First-principles data

1. a-GaZnO (Ga:Zn = 1:2), Zn atom (bonded to 4 O; 2.45 Å from the defect) at an O vacancy holding one H (charge +1; as H on metal; the missing O was bonded to 1 Ga and 3 Zn; nearest metals Ga at 1.8 Å, Zn at 2.3 Å, Zn at 2.4 Å, Zn at 2.5 Å and Zn at 3.6 Å): HSE06 on r2SCAN geometries (remark: such values missed their lab check; a learned potential made the glass) ⁶⁷Zn quadrupole coupling constant (C_Q) 29.8 MHz
2. amorphous Ga-Zn oxide (Ga:Zn = 1:5), Zn atom (bonded to 4 O at 1.90 to 2.03 Å), defect-free, quenched sample 3: HSE06 on r2SCAN geometries (remark: such values missed their lab check; a learned potential made the glass) ⁶⁷Zn quadrupole coupling constant (C_Q) -20.9 MHz
3. a-InZnO (In:Zn = 1:5), Zn atom (bonded to 4 O; 3.58 Å from the defect) at interstitial H (charge -1; as H on metal; nearest metals Zn at 1.7 Å, In at 1.9 Å, In at 2.8 Å, Zn at 2.8 Å and Zn at 2.9 Å): DFT-r2SCAN (remark: such values missed their lab check; a learned potential made the glass; usually not the lowest form at this charge) ⁶⁷Zn quadrupole coupling constant (C_Q) 12.6 MHz, electric field gradient asymmetry parameter 0.68